DFT results

BaAuRuO5 (Cmcm)
functional: r²SCAN
theoretical density: 7.52 g cm⁻³
E_compound − E_competing phases: -11 meV/atom
cohesion energy: 4.73 eV/atom

orthorhombic FeGeF8 (Pmn21)
functional: r²SCAN+U+rVV10
maximum local magnetic moment: 3.19 μ_B
spontaneous magnetization: 0.00 T
lowest energy among non-FM spin configurations, referenced to FM: -106 meV per magnetic atom

chalcopyrite MgGeAs2
functional: HSE06
mean atomic volume: 24.7 Å³/atom

ReCo (Pmma)
functional: r²SCAN
shear modulus μ: 156 GPa
Young's modulus (Y): 398 GPa

tetragonal Li2Mn2OS2 (I4/mmm)
functional: r²SCAN+rVV10
mean atomic volume: 14.8 Å³/atom

tetragonal TaSiAs (P4/nmm)
functional: r²SCAN
ΔEf: -0.55 eV/atom

monoclinic Cs2NaNiF6 (C2/m)
functional: r²SCAN+U
ΔEf: -2.65 eV/atom

tetragonal Zr5FeAl2 (I4/mcm)
functional: r²SCAN
maximum local magnetic moment: 2.49 μ_B
spontaneous magnetization: 0.01 T
modulus of the electron spin polarization P(EF): 36 %
lowest energy among non-FM spin configurations, referenced to FM: 20 meV per magnetic atom

rhombohedral Cu3BSe3 (R3c)
functional: r²SCAN
net spin moment: 0.00 μB per atom

triclinic HS2O4F3 (P-1)
functional: r²SCAN+D4
theoretical direct band gap: 4.75 eV

rhombohedral Cr4B9 (R3m)
functional: PBE
ΔEf: -0.38 eV/atom

triclinic Hf2Ta2O9 (P1)
functional: HSE06
ΔEf: -3.23 eV/atom

orthorhombic RbBi2F7 (Cmm2)
functional: r²SCAN
ΔEf: -2.69 eV/atom

rhombohedral TbCo12B6 (R-3m)
functional: r²SCAN
remark: 4f moments left out
net spin moment: 0.50 μB per atom
experiment: saturation moment per atom 0.168 μB (4 K, at 2 T)

cubic YCu6O8Cl (Fm-3m)
functional: r²SCAN
theoretical density: 5.44 g cm⁻³
E_compound − E_competing phases: -27 meV/atom
cohesion energy: 4.50 eV/atom
total density of states (TDOS) at EF: 0.20 per eV per atom

monoclinic KNbWO6 (Cm)
functional: r²SCAN
mean atomic volume: 14.1 Å³/atom